First-principles data

## trigonal LiHgBiF₆ in P3
r²SCAN results
remark: doubtful: two programs disagree under PBEsol
total (electronic + ionic) dielectric constant: 36

## NiAs-type magnesium selenide
PBEsol+D4 results
total (electronic + ionic) dielectric constant: 15

## tetragonal lanthanum vanadate in I4₁/amd
GGA-PBEsol results
total (electronic + ionic) dielectric constant: 12

## SrTeF6 in Fm-3m
GGA-PBEsol results
total (electronic + ionic) dielectric constant: 6

## cubic lithium hexahydridoplatinate(IV) (Li₂PtH₆) in Fm3̄m, +1.2% biaxial strain in the (001) plane
r²SCAN results
total (electronic + ionic) dielectric constant: 13

## orthorhombic indium monoselenide (InSe) in Pnnm
r²SCAN results
total (electronic + ionic) dielectric constant: 16
expt.: InSe (phase not stated): static permittivity 10.6

## chalcopyrite zinc germanium phosphide in I4̄2d, -1.5% biaxial strain in the (001) plane, other dimensions held
r²SCAN results
total (electronic + ionic) dielectric constant: 12
expt.: unstrained ZnGeP2 (chalcopyrite, I-42d): static permittivity 11.48

## monoclinic ordered Sc₂Se₀.₅S₂.₅ in Pm
GGA-PBEsol results
remark: doubtful
total (electronic + ionic) dielectric constant: 18

## RbK3Po2 in P-4m2
r²SCAN results
total (electronic + ionic) dielectric constant: 6

## hexagonal SrCdOTe in P6₃mc
r2SCAN+D3(BJ)-ATM results
total (electronic + ionic) dielectric constant: 11

## NaAlAsH in P63mc, at 9 GPa
r²SCAN results
total (electronic + ionic) dielectric constant: 9

## AlGaN2 in R3m, -1.6% biaxial strain in the (0001) plane
r²SCAN results
total (electronic + ionic) dielectric constant: 9